## thermal atomic layer deposition of Ru on Ru(0001) from Ru(tmm)(CO)3 and O2, with the metal precursor dosed first, doses: 10 Pa for 2 s then 100 Pa for 10 s, with 5 s purges, tmm: trimethylenemethane
a mean-field microkinetic model on rev-vdW-DF2 (worse than guessing on published processes) results
remark: this model missed its lab check; the model has no sink for the precursor's carbon, so any that stays limits growth; self-limited growth; the precursor alone deposits more if its residues can form a compound
net Ru growth per cycle (400 °C): 5.4 atoms/nm²